Crystal & Symmetry & System & Theory & Remark & Result & experiment \\
\hline
trigonal Mo2S5Te3W2 & P3m1 & - & r2SCAN+rVV10 & - & a-axis length 3.299 Å; unit-cell parameter c 26.15 Å & - \\
(100) tetragonal IrPtSi2Y surface & P4/nmm & 4.1 Å thin film & r2SCAN+D3(BJ)-ATM & - & WF 4.42 eV & - \\
TiNb4Ge3 & I4/mcm & (101) surface, 9.0 Å film & PBEsol & - & density of states within about 0.2 eV of the Fermi energy 0.747 states/eV per atom & - \\
Cs3IrF6 & C2/m & (010) surface, 9.6 Å film & HSEsol+SOC & - & EA 1.46 eV & - \\
triclinic As2BiS4 & P1 & tellurium-on-arsenic substitution (site 4 of 4), sublattice concentration 1/8 & r2SCAN+D3(BJ)-ATM & - & calculated width of the largest electronic gap close to E_F 0.714 eV; calculated energy gap between occupied and unoccupied states 0.428 eV & - \\
monoclinic Hf3MoV8 & Cm & - & optB88-vdW & - & density of states within about 0.4 eV of the Fermi energy 1.546 states/eV per atom & - \\
(010) orthorhombic Al2As2GaP surface & Imm2 & 11.9 Å thin film & revTPSS & doubtful: it includes the strain energy of another functional's geometry & specific surface energy 0.79 J/m2 & - \\
(001) tetragonal P2Ru4Y surface & P42/mnm & 5.6 Å thin film & HSE12s & doubtful: it includes the strain energy of another functional's geometry & specific surface energy 2.41 J/m2 & - \\
orthorhombic HKS & Cmcm & antimony-on-sulfur substitution, sublattice concentration 1/8 & r²SCAN & - & cell spin magnetic moment 1 μ_B; largest local magnetic moment (spin contribution) 0.334 μ_B & - \\
(10-10) hexagonal Hg2U surface & P6/mmm & 8.8 Å thin film & HSEsol & - & density of states within about 0.2 eV of the Fermi energy 0.546 states/eV per atom; degree of spin polarisation around E_F -4.09 %; largest local magnetic moment (spin contribution) 2.769 μ_B & - \\
(110) orthorhombic AuCa2N surface & Cmcm & 10.3 Å thin film & PBEsol & doubtful & WF 2.55 eV & - \\
(001) orthorhombic NbPRu surface & Pnma & 3.6 Å thin film & HSE06 & doubtful: it includes the strain energy of another functional's geometry & specific surface energy 2.69 J/m2 & - \\
(100) tetragonal Ag2AlBO4 surface & I-4 & 9.6 Å thin film & r²SCAN & - & ionization potential (IP) 5.49 eV & - \\
Hf4IrAu & P4/mmm & - & SevenNet-0 (machine-learned potential) & - & formation enthalpy -0.56 eV per atom & - \\
rhombohedral CGaTi3 & R-3m & lead-on-gallium substitution, sublattice concentration 1/7 & HSE06 & - & density of states within about 0.4 eV of the Fermi energy 0.454 states/eV per atom & - \\
ilmenite-type O3SiZn & R-3 & - & HSE06 & - & a-axis length 4.744 Å; unit-cell parameter c 13.81 Å; density 5.236 g cm⁻³; avg. NN distance r_NN 1.811 Å; min. internuclear distance 1.770 Å & a = 4.746, c = 13.757 Å (ilmenite), density 5.253 g/cm³ (ilmenite, X-ray density, powder X-ray diffraction) \\
CsSrBiBr6 & P312 & neutral Bi-on-Br antisite, 27-atom cell, from the pure elements & r2SCAN+D4 & - & formation enthalpy 3.72 eV & - \\
(11-20) trigonal MoTa3W2 surface & P3m1 & 9.1 Å thin film & rev-vdW-DF2 & doubtful: it includes the strain energy of another functional's geometry & specific surface energy 3.07 J/m2 & - \\
(100) tetragonal InLi2SbSe4 surface & I-4m2 & 11.1 Å thin film & PBEsol & - & density of states within about 0.2 eV of the Fermi energy 0.049 states/eV per atom & - \\
Ta2TiSi2C5 & P3m1 & B substituting for C (next to 4 Si), 1 in 15 & r²SCAN & - & a-axis length 3.272 Å; unit-cell parameter c 13.54 Å; average distance from the dopant site to its 4 nearest neighbors 2.019 Å; relative change in volume per atom 1.465 % & - \\
Ba3Pd2Ge4 & C2/m & - & HSE12s & - & density of states within about 0.2 eV of the Fermi energy 0.446 states/eV per atom & - \\
orthorhombic CrF8Mn2Sr & Cmmm & - & LDA & not the ground state; doubtful & CBM effective mass 5.40 mₑ & - \\
CuInS2 & R3m & (11-20) surface, 5.8 Å film & HSE06 & - & EA 4.24 eV & CuInS2 (chalcopyrite, I-42d): electron affinity 4.04 eV \\
tetragonal MnSeSn4Te4 & I4 & - & HSE06 & - & calculated electronic band gap 0.51 eV & - \\